First-principles data

r2SCAN gives the Ag1 Cu1 F8 Ni2 (110) surface in Cmmm (top layer half a plane of AgCu, then 2 F) a Cu surface-atom displacement along the outward normal, referenced to the slab center of -1.11 angstrom and an Ag surface-atom displacement along the outward normal, referenced to the slab center of -0.81 angstrom.
r2SCAN with HSE06 band edges gives In-site Sn (Sn_{In}) in In1 P1 S1 Zn1 in R3m (in the growth limit that most favours this defect) (remark: further charges may be stable) a defect formation energy E^f for a mid-gap Fermi level of -0.02 eV.
r2SCAN+rVV10 with HSE06 band edges predicts that Li on Hg's site in BaHgSe2 in Pmc21 (site 2b at 0.5 0.14 0.51) has an E_ZPL (electron capture, initial charge 0) of 1.11 eV, a lattice relaxation energy for electron capture by the 0 charge state of 0.40 eV, an average phonon energy ⟨ħω⟩ for electron trapping at a defect of charge 0 of 17 meV, a lower-bound Huang-Rhys factor for capture of an electron by the defect with charge 0 of 23.0, a classical barrier for nonradiative electron capture in the 0 charge state of 0.32 eV and a luminescence peak if a centre of charge 0 captures an electron radiatively of 0.71 eV.
r2SCAN+rVV10 predicts that a neutral vacancy on the H sublattice (V_{H}) in H2 O6 P2 Pu1 in P-3m1 (H-rich) has a defect formation enthalpy ΔHf of 1.70 eV.
r2SCAN with HSE06 band edges gives Li on Mg's site in Mg3TeO6 in R-3 a photoluminescence linewidth at room temperature for recombination of a conduction-band electron with the defect in charge state 0 of 0.75 eV.
HSE06 predicts that a Ca–Mg defect pair (Ca_{Ga}–Mg_{Ga}) in beta-Ga2O3 has a spin magnetic moment in the 0 charge state of 0 μ_B, a spin magnetic moment in the -1 charge state of 1 μ_B and a spin magnetic moment in the -2 charge state of 0 μ_B.
HSE06 predicts that Mo_{i} diffusion in O3 Sr1 Ti1 (tetragonal, q=+6) (remark: In r2SCAN a form with the displaced host atom further from the guest, or the host further rearranged, lies up to 0.1 eV below the lowest compact form; this method missed its lab check) has an activation energy for 3D migration of 3.20 eV.
r2SCAN gives the Lu1 O9 Ru3 (001) surface in P2_1/m (top layer half a plane of Ru, then O) an energy of filled surface states above the top of the valence band of 0.23 eV and an average surface stress (fxx + fyy)/2 (positive in tension) of 0.8 N/m.
r2SCAN gives the (100) surface of L10 CoNi in P4/mmm (ending in half a plane of Co over Ni) a local magnetic moment of the topmost Co atoms of 2.05 μ_B and a local magnetic moment of the topmost Ni atoms of 0.87 μ_B.
r2SCAN+rVV10 with HSE06 band edges gives interstitial Hg in MgHgSe2 in P-4m2 (remark: further charges may be stable) a transition level ε(2+/+) measured from the VBM of 1.47 eV, a transition level ε(2+/+) measured down from the CBM of 0.04 eV, a transition level ε(+/0) measured from the VBM of 1.48 eV and a transition level ε(+/0) measured down from the CBM of 0.03 eV.
r2SCAN gives the Ti1 W1 (110) surface in Fd-3m (top layer Ti1 W1, then Ti1 W1) a vacuum work function of 4.55 eV.
r2SCAN+rVV10 gives a disordered solid solution of Cd0.25Zn0.75SnAs2 in I-42d an average nearest-neighbor distance d(Cd–As) of 2.61 angstrom and an average nearest-neighbor distance d(Zn–As) of 2.46 angstrom.